DFT results

monoclinic Ni2MnCl6 in C2/m, #12; vdW-DF-cx (remark: doubtful: it includes the strain energy of another functional's geometry); ΔE_f: -0.93 eV atom⁻¹
SnGeSb4Te5S3 in Cm; LDA; ΔE_f: -0.17 eV atom⁻¹
romarchite (SnO), isolated sheet, layer number N = 1; MACE-MPA-0 (machine-learned potential) (remark: doubtful: it includes the strain energy of another functional's geometry); ΔE_f: -1.35 eV atom⁻¹
monoclinic In5AlAs6 in Cm, #8; PBEsol; ΔE_f: -0.23 eV atom⁻¹
HfNbTi2O8 in P422; r2SCAN (remark: doubtful: it includes the strain energy of another functional's geometry); ΔE_f: -3.25 eV atom⁻¹
GeSi3C3Sn in Cm; PET-MAD-S 1.6 (machine-learned potential); ΔE_f: 0.30 eV atom⁻¹
CuSb4AlTe8 in C2/m, sheet, 1 layer; SevenNet-0 (machine-learned potential) (remark: doubtful: it includes the strain energy of another functional's geometry); ΔE_f: -0.17 eV atom⁻¹
tetragonal ZnCa2BN3 in I4/mmm, #139; MACE-MPA-0 (machine-learned potential); ΔE_f: -0.74 eV atom⁻¹
YIn2AlO6 in R3; PBEsol; ΔE_f: -2.47 eV atom⁻¹
orthorhombic TiSi in Cmmm, #65; PET-OMAD-S (machine-learned potential); ΔE_f: -0.62 eV atom⁻¹ [expt.: TiSi (Pnma): formation enthalpy -164.6 kJ/mol, or -0.853 eV/atom (298 K)]
hexagonal CoMoB in P-62m, #189; PBEsol; ΔE_f: -0.42 eV atom⁻¹
Pt2Bi3P in P21; PET-OMat-S (machine-learned potential); ΔE_f: -0.21 eV atom⁻¹